Calculated properties

Crystal, Symmetry, Case, Functional, Remark, Result
SrRh₂Sn₂, "Cmme, No. 67", -, r2SCAN, -, density of states N(E) averaged over approximately E_F ± 0.4 eV 0.553 states/eV per atom
HfZr₂S₆, -, "substitutional Sb impurity at the Hf site in a sheet, 1-in-4 replacement", LDA, doubtful, work function Φ 6.44 eV